Calculated properties

[RPBE on rescaled r²SCAN geometries] nickel monosilicide (NiSi) [Pnma], free-standing (010) slab, 1.84 nm thick,, thickness: 11 atomic layers, adsorbate: F (ordered, top side only), coverage: 3.5 atoms/nm² (remark: this method missed its lab check on elements' work functions): average work function of the top and bottom surfaces = 4.91 eV
[rev-vdW-DF2] N(CH₃)₂(ads) on Mo(321), A = 1.11 nm²: work function Φ at 6.3 nm⁻² = 2.81 eV, Δq_Bader per adsorbate (mean, negative for electron gain) at 6.3 nm⁻² = -0.55 e
[RPBE//r²SCAN+rVV10] initially bare Rh(100), after adsorbing 10.5 O per nm², 1.15 nm² cell (remark: a rebuilt layer, which a real surface needn't reach; r2SCAN+rVV10 missed its lab check on level shifts): work function = 5.85 eV, ΔΦ relative to the unmodified surface = 0.93 eV
[r²SCAN+rVV10] H/Al(111) with 7.3 H atoms nm⁻² adsorbed on the originally clean surface, cell area 0.83 nm² (remark: a rebuilt layer, which a real surface needn't reach; this method missed its lab check on level shifts): work function = 4.27 eV, ΔΦ relative to the unmodified surface = 0.08 eV
[r²SCAN+rVV10] Ru(0001) with a (2×2) overlayer of 0.25 ML O in hcp hollow sites, inhibitor layer of (dimethylamino)trimethylsilane (bound by SiMe3(NMe2) → SiC3H9* + C2H6N*), 0.6 molecules per nm² in a 1.76 nm² surface cell: work function = 4.27 eV
[r²SCAN+rVV10] pseudomorphic V/Ta(110), 3 atomic layers thick: work function = 3.65 eV, minimum interatomic distance between the first monolayer and substrate Ta = 2.65 angstrom, atoms-in-molecules (AIM) charge per atom of the first layer = 0.16 e, abs(ms) per atom in the topmost layer, Hirshfeld partitioning = 2.25 μB, Ed − EF of the surface layer = 0.77 eV
[rev-vdW-DF2] adlayer of acac on Al-terminated RuAl(100), 1.07 nm² cell, acac: acetylacetonate (remark: lies above a mixture of thinner and denser layers in rev-vdW-DF2): work function Φ at 1.9 nm⁻² = 2.71 eV, Δq_Bader per adsorbate (mean, negative for electron gain) at 1.9 nm⁻² = -1.14 e
[r²SCAN+rVV10] initially unpassivated NiAl(110) with hydrogen adsorbed to an areal density of 13.0 atoms/nm², cell area 0.92 nm² (remark: this method missed its lab check on level shifts): work function = 4.49 eV, ΔΦ relative to the unmodified surface = -0.38 eV
[rev-vdW-DF2] CH₂CHCH₂(ads) on Pt(111), A = 1.29 nm²: work function Φ at 5.4 nm⁻² = 4.21 eV, Δq_Bader per adsorbate (mean, negative for electron gain) at 5.4 nm⁻² = -0.08 e, work function Φ at 6.2 nm⁻² = 4.24 eV, Δq_Bader per adsorbate (mean, negative for electron gain) at 6.2 nm⁻² = -0.07 e
[rev-vdW-DF2] CHC adlayer on the Si-terminated CoSi₂(111) surface, A = 1.12 nm² (remark: the surface itself rearranges; may be far too high, as forms that rebuild the surface were set aside): work function Φ at 15.2 nm⁻² = 3.30 eV, Δq_Bader per adsorbate (mean, negative for electron gain) at 15.2 nm⁻² = -1.49 e
[r²SCAN+rVV10] H/Pd(111) with 11.4 H atoms nm⁻² adsorbed on the originally clean surface, cell area 0.79 nm² (remark: r2SCAN+rVV10's magnetism here may be an artefact; this method missed its lab check on level shifts): work function = 5.47 eV, ΔΦ relative to the unmodified surface = 0.21 eV
[DFT-r2SCAN] MoSi2 [I4/mmm], free-standing 1.65 nm diameter [110] nanowire, 72 atoms per repeat, as Mo24Si48 (remark: this method missed its lab check on elements' work functions): work function = 4.45 eV
[rev-vdW-DF2] adlayer of TiCp on Al-terminated Al3Ti(110), A = 1.87 nm²: work function Φ at 2.7 nm⁻² = 3.85 eV, Δq_Bader per adsorbate (mean, negative for electron gain) at 2.7 nm⁻² = 0.38 e, work function Φ at 3.2 nm⁻² = 3.85 eV, Δq_Bader per adsorbate (mean, negative for electron gain) at 3.2 nm⁻² = 0.36 e
[DFT-r2SCAN] niobium phosphide (NbP) [I4₁md], free-standing (112) slab, 1.09 nm thick,, 10 atomic layers thick, inequivalent surfaces, Nb termination on top (remark: this method missed its lab check on elements' work functions; magnetic here, unlike the bulk, perhaps spuriously): average work function of the top and bottom surfaces = 4.08 eV
[rev-vdW-DF2] an adlayer of TiCp on Al-terminated γ-TiAl(110), 1.37 nm² cell (remark: at best metastable in rev-vdW-DF2; a forced packing, past saturation): work function Φ at 5.8 nm⁻² = 3.90 eV, Δq_Bader per adsorbate (mean, negative for electron gain) at 5.8 nm⁻² = 0.22 e
[rev-vdW-DF2] CH₃O overlayer on the Si-terminated (011) face of IrSi (b < a < c axis setting), A = 1.57 nm² (remark: the surface itself rearranges): work function Φ at 6.4 nm⁻² = 4.13 eV, Δq_Bader per adsorbate (mean, negative for electron gain) at 6.4 nm⁻² = -0.78 e, work function Φ at 7.6 nm⁻² = 3.89 eV, Δq_Bader per adsorbate (mean, negative for electron gain) at 7.6 nm⁻² = -0.78 e, work function Φ at 8.9 nm⁻² = 3.41 eV, Δq_Bader per adsorbate (mean, negative for electron gain) at 8.9 nm⁻² = -0.78 e